At the G₀W₀@r2SCAN, before the exciton level, Na2Ba2(O2)3 [C2/m] shows a calculated G₀W₀ quasiparticle gap (excitonic effects neglected) of 5.64 eV.

According to G₀W₀@r2SCAN, before the exciton, Hf2SnO5 [C2/c] has a calculated G₀W₀ quasiparticle gap (excitonic effects neglected) of 3.97 eV.